Computed values

Br2Cl2GeNa2 (space group Cmmm) was studied in LDA, where its mean electron effective mass equals 0.46 m_e.

Within PBEsol, pyrite-type RuSe2 is found to have a longitudinal speed of sound in a polycrystal of 5.995 km/s, a transverse speed of sound in a polycrystal of 3.519 km/s and an elastic Debye temperature of 449.2 K.